Calculations on a C atom (in CH3; bonded to 3 H, and to 3 Ru of the surface; one of 2 alike) of reacted GaMe3 (split into CH3Ga (on Ru) and 2 × CH3 (on Ru)) on adsorbate-free Ru (0001) facet (coverage = 0.99/nm2) with PBEsol ΔSCF on r2SCAN+rVV10 geometries (remark: not checked against measurements; other products may be lower) yield a C 1s CLS (ref.: C bonded to 3 H and Ga in GaMe3 gas, WF of adsorbate-free surface added) of -0.22 eV.
Calculations on a C atom (in C5H13O2Si; bonded to 2 H, C and Si) of the adsorbed product of the step O-H* + Si(nPr)(OMe)3 → O-Si(nPr)(OMe)2* + MeOH on amorphous SiO2 with 4.1 OH per nm² (coverage 0.69 per nm²) with PBEsol ΔSCF on r2SCAN+rVV10 geometries (remark: not checked against measurements; one small patch, and a learned potential made the glass; the surface is metastable, as it has a lower form; the product may have lower forms) yield a core-level C 1s binding-energy shift (relative to C bonded to 2 H, C and Si in gaseous Si(nPr)(OMe)3) of 0.54 eV.
Calculations on a C atom (bonded to 3 H and Si; one of 3 alike) of intact adsorbed SiMe3(OMe) on Ir(111), with a quarter layer of O in fcc hollows (2×2) (coverage 0.98 per nm²) with RPBE ΔSCF on r2SCAN+rVV10 geometries (remark: not checked against measurements; a bond of the surface opens; the hole is probably overscreened in this small cell) yield a core-level C 1s binding-energy shift (relative to C bonded to 3 H and Si in gaseous SiMe3(OMe), after adding the adsorbate-free surface's work function) of 0.19 eV.
With r2SCAN ΔSCF on r2SCAN+rVV10 geometries, we obtain for a C atom (in C5H9O2; bonded to H and 2 C) of reacted acetylacetone (enol) (turned into C5H9O2 (with H from the slab, on Si)) on Si(111), with one H on each top Si atom (coverage 0.87 per nm²) (remark: not checked against measurements; other products may be lower) a C 1s CLS vs. gaseous acetylacetone (C site bonded to H and 2 C) of -1.62 eV, an initial-state part of the C 1s shift (relative to C bonded to H and 2 C in gaseous Hacac) of -0.21 eV and a final-state (screening) part of the C 1s shift (relative to C bonded to H and 2 C in gaseous Hacac) of -1.41 eV.
Calculations on a C atom (bonded to 3 H and C; one of 4 alike) of intact adsorbed SiH2(NEt2)2 on bare CoSi2(111), ending in a Si-Co-Si trilayer (coverage 0.91 per nm²) with RPBE ΔSCF on r2SCAN+rVV10 geometries (remark: not checked against measurements; partly dissociated, with a bond stretched by over 18%; at best metastable, as a reacted form is lower) yield a core-level C 1s binding-energy shift (relative to C bonded to 3 H and C in gaseous SiH2(NEt2)2, after adding the adsorbate-free surface's work function) of -0.54 eV.
Calculations on a C atom (bonded to 3 Si at 1.78 to 1.79 Å; 2.1 Å from the defect's centre; 3.1 Å into the 4H-SiC from the interface at the C face (000-1) of 4H-SiC) at a Si vacancy (charge -3; spin moment 1 μB; 3.9 Å into the 4H-SiC from the interface at the C face (000-1) of 4H-SiC) in a stack of model 4 of a 4H-SiC slab with SiO2-covered polar surfaces with PBEsol ΔSCF on HSE06 geometries (remark: atoms' shifts narrowly missed their lab check; one small model of the interface; the mean of any spin-split line) yield a C 1s XPS peak shift toward higher binding energy relative to the mean line inside defect-free 4H-SiC of -2.66 eV.
With PBEsol ΔSCF on r2SCAN+rVV10 geometries, we obtain for a C atom (in C6H16HfN2; bonded to 3 H and N; C-N 1.45 Å) of the adsorbed product of the step O-H* + O-Hf(NEtMe)3* → (O)2Hf(NEtMe)2* + HNEtMe (earlier: Hf(NEtMe)4 binds at O-H and loses NEtMe as HNEtMe) on hydroxyl-covered monoclinic HfO2(-111) with OH densities of 2.3 nm⁻² (terminal) and 2.3 nm⁻² (bridging) (coverage = 0.76/nm2) (remark: not checked against measurements; the product may have lower forms) a XPS chemical shift of C 1s referenced to C bonded to 3 H and one N in TEMAHf vapor of -0.15 eV.
With PBEsol ΔSCF on r2SCAN+rVV10 geometries, we obtain for a C atom (in C5MoO5; bonded to O and Mo; one of 3 alike) of the adsorbed product of the step Mo(CO)6 → Mo(CO)5* + CO* on adsorbate-free W (110) facet (coverage = 0.88/nm2) (remark: not checked against measurements; the product may have lower forms) a chemical shift ΔEb of the C 1s photoelectron line after adding the work function of the surface without adsorbates, taking C attached to O and Mo in gas-phase Mo hexacarbonyl as zero of -2.57 eV.
Calculations on a C atom (bonded to H and 2 C; one of 4 alike) of intact adsorbed MgCp2 on amorphous Si3N4 with areal densities of 4.3 × 10¹⁴ NH2/cm² and 4.3 × 10¹⁴ NH/cm² (coverage = 0.86/nm2) with PBEsol ΔSCF on r2SCAN+rVV10 geometries (remark: not checked against measurements; one small patch, and a learned potential made the glass; the surface is metastable, as it has a lower form; partly dissociated, with a bond stretched by over 18%) yield a C 1s binding energy minus that of C bonded to H, 2 C and Mg in gaseous MgCp2 of -2.72 eV.
With RPBE ΔSCF on r2SCAN+rVV10 geometries, we obtain for a C atom (bonded to 2 C, and to 3 Mo of the surface; one of 2 alike) of intact adsorbed 3-hexyne on Mo(110) slab with a p(2×1) array of O adatoms in threefold-coordinated hollows (½ monolayer) (coverage = 0.89/nm2) (remark: not checked against measurements; a bond of the surface opens) a core-level C 1s binding-energy shift (relative to C bonded to 2 C in gaseous hexyne, after adding the adsorbate-free surface's work function) of -1.15 eV.
Calculations on a C atom (bonded to H and 2 C) of intact adsorbed hexafluoroacetylacetone (enol) on bare monoclinic ZrO2(-111) (coverage 0.75 per nm²) with HSE06 ΔSCF on r2SCAN+rVV10 geometries (remark: not checked against measurements; at best metastable, as a reacted form is lower) yield a ΔBE(C 1s) vs. C bonded to H and 2 C in Hhfac(g) of -2.30 eV.
Calculations on a C atom (bonded to 2 H, C and S) of intact adsorbed BuSH on clean TiN(100) slab (coverage = 0.86/nm2) with r2SCAN ΔSCF on r2SCAN+rVV10 geometries (remark: not checked against measurements; the hole is probably overscreened in this small cell) yield a core-level C 1s binding-energy shift (relative to C bonded to 2 H, C and S in gaseous BuSH, after adding the adsorbate-free surface's work function) of -2.07 eV and a final-state (screening) part of the C 1s shift (relative to C bonded to 2 H, C and S in gaseous BuSH, after adding the adsorbate-free surface's work function) of -2.58 eV.